According to PBEsol, with faces that a learned potential relaxed and DFT didn't, KY4In2N3 in R-3m has an energy of formation of a 5 nm nanocrystal based on surface slabs optimised with an ML potential instead of DFT of -1.039 eV per atom.
According to r²SCAN+rVV10, with faces that a learned potential relaxed and DFT didn't, CsIn2Te4 in C2/m has an energy of formation of a 5 nm nanocrystal based on surface slabs optimised with an ML potential instead of DFT of -0.489 eV per atom.
At the r²SCAN+U, with faces that a learned potential relaxed and DFT didn't level, CsRb3V4F12 in P63/mmc shows an energy of formation of a 5 nm nanocrystal based on surface slabs optimised with an ML potential instead of DFT of -2.951 eV per atom.
According to r²SCAN+rVV10, with faces that a learned potential relaxed and DFT didn't, Li2CuSbS4 in I-42m has an energy of formation of a 5 nm nanocrystal based on surface slabs optimised with an ML potential instead of DFT of -0.669 eV per atom.
At the r²SCAN, with faces that a learned potential relaxed and DFT didn't level, SrLaCuSe3 in Pnma shows an energy of formation of a 5 nm nanocrystal based on surface slabs optimised with an ML potential instead of DFT of -1.698 eV per atom.
According to r²SCAN, with faces that a learned potential relaxed and DFT didn't, Fe5Ga2Sb2 in P42/m has an energy of formation of a 5 nm nanocrystal based on surface slabs optimised with an ML potential instead of DFT of 0.276 eV per atom.
According to r²SCAN, with faces that a learned potential relaxed and DFT didn't, Fe2GaB2 in Cmmm has an energy of formation of a 5 nm nanocrystal based on surface slabs optimised with an ML potential instead of DFT of 0.010 eV per atom.
At the r²SCAN, with faces that a learned potential relaxed and DFT didn't level, Fe2Te in P63/mcm shows an energy of formation of a 5 nm nanocrystal based on surface slabs optimised with an ML potential instead of DFT of 0.092 eV per atom.
According to r²SCAN+rVV10, with faces that a learned potential relaxed and DFT didn't, Rb2SnTe3 in C2/m has an energy of formation of a 5 nm nanocrystal based on surface slabs optimised with an ML potential instead of DFT of -0.749 eV per atom.
According to r²SCAN, with faces that a learned potential relaxed and DFT didn't, Sc3SbTe in P4/nmm has an energy of formation of a 5 nm nanocrystal based on surface slabs optimised with an ML potential instead of DFT of -0.897 eV per atom.
At the r²SCAN+U, with faces that a learned potential relaxed and DFT didn't level, ZnNi12O6(OH)8F6 in C2/m (face: (2 0 1)) shows an energy of formation of a 5 nm nanocrystal based on surface slabs optimised with an ML potential instead of DFT of -1.408 eV per atom.
According to r²SCAN, with faces that a learned potential relaxed and DFT didn't, K2Si4O9 in I-4 has an energy of formation of a 5 nm nanocrystal based on surface slabs optimised with an ML potential instead of DFT of -2.747 eV per atom.
At the r²SCAN, with faces that a learned potential relaxed and DFT didn't level, Ni2Fe3Te4 in C2/m shows an energy of formation of a 5 nm nanocrystal based on surface slabs optimised with an ML potential instead of DFT of -0.001 eV per atom.
According to r²SCAN+rVV10, with faces that a learned potential relaxed and DFT didn't, K2Li4SrGe24P24 in P4/m has an energy of formation of a 5 nm nanocrystal based on surface slabs optimised with an ML potential instead of DFT of -0.103 eV per atom.
At the r²SCAN+rVV10, with faces that a learned potential relaxed and DFT didn't level, La6Co11Ga3 in I-42m shows an energy of formation of a 5 nm nanocrystal based on surface slabs optimised with an ML potential instead of DFT of 0.018 eV per atom.
At the r²SCAN+U, with faces that a learned potential relaxed and DFT didn't level, SrNi4O8 in R-3m (face: (0 0 1)) shows an energy of formation of a 5 nm nanocrystal based on surface slabs optimised with an ML potential instead of DFT of -1.154 eV per atom.
According to r²SCAN+rVV10, with faces that a learned potential relaxed and DFT didn't, Nb3SbSe6 in P6322 has an energy of formation of a 5 nm nanocrystal based on surface slabs optimised with an ML potential instead of DFT of -0.725 eV per atom.
At the r²SCAN, with faces that a learned potential relaxed and DFT didn't level, Hf in P-62m shows an energy of formation of a 5 nm nanocrystal based on surface slabs optimised with an ML potential instead of DFT of 0.416 eV per atom.
At the r²SCAN, with faces that a learned potential relaxed and DFT didn't level, CaCu3Ti4O12 in Im-3 shows an energy of formation of a 5 nm nanocrystal based on surface slabs optimised with an ML potential instead of DFT of -2.461 eV per atom.
At the r²SCAN, with faces that a learned potential relaxed and DFT didn't level, LiV3O4 in Pm-3m (face: (3 1 0)) shows an energy of formation of a 5 nm nanocrystal based on surface slabs optimised with an ML potential instead of DFT of -2.298 eV per atom.
According to r²SCAN, with faces that a learned potential relaxed and DFT didn't, NaLi5Cu3Sn3 in P3m1 has an energy of formation of a 5 nm nanocrystal based on surface slabs optimised with an ML potential instead of DFT of -0.200 eV per atom.
At the r²SCAN+rVV10, with faces that a learned potential relaxed and DFT didn't level, HgSe in Pm shows an energy of formation of a 5 nm nanocrystal based on surface slabs optimised with an ML potential instead of DFT of -0.105 eV per atom.
According to r²SCAN+rVV10, with faces that a learned potential relaxed and DFT didn't, K2Mo6Se3S3 in P-6 has an energy of formation of a 5 nm nanocrystal based on surface slabs optimised with an ML potential instead of DFT of -0.794 eV per atom.
According to r²SCAN+rVV10, with faces that a learned potential relaxed and DFT didn't, KHf12B16Bi7 in P3m1 has an energy of formation of a 5 nm nanocrystal based on surface slabs optimised with an ML potential instead of DFT of -0.649 eV per atom.